DFT (PBEsol) run on CaZn4O5 (#139) finished: frequency of the lowest Γ-point optical mode (negative values denote imaginary frequencies) = 27.73 cm^-1
GFN1-xTB (tight binding) run on Ga3AlNAs3 (#25) finished: frequency of the lowest Γ-point optical mode (negative values denote imaginary frequencies) = 51.13 cm^-1
r2SCAN meta-GGA run on CsCuCdTe2 (#67) finished: frequency of the lowest Γ-point optical mode (negative values denote imaginary frequencies) = -41.14 cm^-1, mean electronic dielectric constant ε∞ = 5.547, zero-frequency electronic refractive index (directional average) = 2.355
SevenNet-l3i5 (machine-learned potential) run on La4Sc4SeS (#12) finished: frequency of the lowest Γ-point optical mode (negative values denote imaginary frequencies) = 43.90 cm^-1
HISS run on GdAgO (#129) finished: frequency of the lowest Γ-point optical mode (negative values denote imaginary frequencies) = 40.99 cm^-1
optB88-vdW run on RbBr2 (#139) finished: frequency of the lowest Γ-point optical mode (negative values denote imaginary frequencies) = 22.20 cm^-1
HSE06+D3 run on gamma-gallium(II) selenide, +3% shear strain between [11-20] and [1-100] finished: frequency of the lowest Γ-point optical mode (negative values denote imaginary frequencies) = 57.54 cm^-1
DFT (PBEsol) run on Rh5Ni (P4/mmm) finished: frequency of the lowest Γ-point optical mode (negative values denote imaginary frequencies) = 100.9 cm^-1
r2SCAN meta-GGA run on ordered Hf0.5Zr0.5O2 (#31), +3% uniaxial strain along [100], other dimensions held finished: frequency of the lowest Γ-point optical mode (negative values denote imaginary frequencies) = 78.32 cm^-1, mean electronic dielectric constant ε∞ = 5.523, zero-frequency electronic refractive index (directional average) = 2.350
DFT (PBEsol) run on Tl2SrPbBr6 (#146) finished: frequency of the lowest Γ-point optical mode (negative values denote imaginary frequencies) = 28.82 cm^-1, mean electronic dielectric constant ε∞ = 4.054, zero-frequency electronic refractive index (directional average) = 2.014, optical birefringence (extraordinary minus ordinary) = -0.040
r2SCAN meta-GGA run on In2GeBi2 (#12) finished: frequency of the lowest Γ-point optical mode (negative values denote imaginary frequencies) = 14.54 cm^-1
HSE06 hybrid DFT run on Na2YKI5Br (#1), on the lattice of Na2YAgI5Br finished: frequency of the lowest Γ-point optical mode (negative values denote imaginary frequencies) = 32.87 cm^-1
HSE06 hybrid DFT run on Zr2VSi2Ge (#65) finished: frequency of the lowest Γ-point optical mode (negative values denote imaginary frequencies) = -57.30 cm^-1
DFT (PBEsol) run on strontium aluminum niobate (Sr2AlNbO6) (#225), +1% biaxial strain in the (111) plane finished: frequency of the lowest Γ-point optical mode (negative values denote imaginary frequencies) = -42.56 cm^-1
GFN1-xTB (tight binding) run on ordered AlP0.4As0.6 (#119) finished: frequency of the lowest Γ-point optical mode (negative values denote imaginary frequencies) = 53.68 cm^-1
r2SCAN meta-GGA run on magnesium dititanate (MgTi2O5) (#63) finished: frequency of the lowest Γ-point optical mode (negative values denote imaginary frequencies) = 86.64 cm^-1
r2SCAN meta-GGA run on Ca2HfTaSb4 (#10) finished: frequency of the lowest Γ-point optical mode (negative values denote imaginary frequencies) = 46.73 cm^-1
DFT (PBEsol) run on SrCa2SSe2 (Immm), -2.4% biaxial strain in the (001) plane finished: frequency of the lowest Γ-point optical mode (negative values denote imaginary frequencies) = 110.9 cm^-1, mean electronic dielectric constant ε∞ = 5.616, zero-frequency electronic refractive index (directional average) = 2.370
DFT (PBEsol) run on AgSF6 (#225) finished: frequency of the lowest Γ-point optical mode (negative values denote imaginary frequencies) = 27.64 cm^-1
DFT-LDA run on Pd3In (Pm-3m), +2% uniaxial strain along [001] finished: frequency of the lowest Γ-point optical mode (negative values denote imaginary frequencies) = 122.7 cm^-1
DFT (PBEsol) run on WRu3C4 (R3m) finished: frequency of the lowest Γ-point optical mode (negative values denote imaginary frequencies) = 142.2 cm^-1
DFT (PBEsol) run on In3GaP2Sb2 (#12) finished: frequency of the lowest Γ-point optical mode (negative values denote imaginary frequencies) = 42.57 cm^-1
PET-OMAD-S (machine-learned potential) run on BaMg2S3 (#71) finished: frequency of the lowest Γ-point optical mode (negative values denote imaginary frequencies) = 70.37 cm^-1
DFT (PBEsol) run on rock-salt SrO (Fm-3m), +1.2% biaxial strain in the (110) plane finished: frequency of the lowest Γ-point optical mode (negative values denote imaginary frequencies) = 179.0 cm^-1, mean electronic dielectric constant ε∞ = 3.880, zero-frequency electronic refractive index (directional average) = 1.970; vs experiment: unstrained SrO (Fm-3m): electronic permittivity 3.31 (square of refractive index), refractive index 1.87 (at 589.3 nm, 293 K)
PET-OMAD-S (machine-learned potential) run on VPtGa (#216) finished: frequency of the lowest Γ-point optical mode (negative values denote imaginary frequencies) = 212.6 cm^-1, Tr(κL)/3 at room temperature = 21.02 W m-1 K-1, average lattice thermal conductivity of the isotopically pure crystal at room temperature = 21.26 W m-1 K-1
MACE-MPA-0 (machine-learned potential) run on SrGeAs2O8 (C2/m) finished: frequency of the lowest Γ-point optical mode (negative values denote imaginary frequencies) = -30.77 cm^-1
DFT (PBEsol) run on CsKPdO2 (#12) finished: frequency of the lowest Γ-point optical mode (negative values denote imaginary frequencies) = 51.86 cm^-1, mean electronic dielectric constant ε∞ = 4.942, zero-frequency electronic refractive index (directional average) = 2.223
r2SCAN+D4 run on ordered Ba0.8Sr0.2O (#87) finished: frequency of the lowest Γ-point optical mode (negative values denote imaginary frequencies) = 75.90 cm^-1, mean electronic dielectric constant ε∞ = 3.836, zero-frequency electronic refractive index (directional average) = 1.959, optical birefringence (extraordinary minus ordinary) = 0.004
DFT (PBEsol) run on SnCd4Se5 (#82), +3% biaxial strain in the (001) plane finished: frequency of the lowest Γ-point optical mode (negative values denote imaginary frequencies) = 36.43 cm^-1, mean electronic dielectric constant ε∞ = 8.398, zero-frequency electronic refractive index (directional average) = 2.898
PET-OMAD-S (machine-learned potential) run on CaScSb (#129) finished: frequency of the lowest Γ-point optical mode (negative values denote imaginary frequencies) = 83.62 cm^-1
GAM run on In2AlGaAs2Sb2 (#6), +3% biaxial strain in the (001) plane finished: frequency of the lowest Γ-point optical mode (negative values denote imaginary frequencies) = 46.83 cm^-1
r2SCAN meta-GGA run on delafossite PtCoO2, +3% biaxial strain in the (10-10) plane finished: frequency of the lowest Γ-point optical mode (negative values denote imaginary frequencies) = 156.4 cm^-1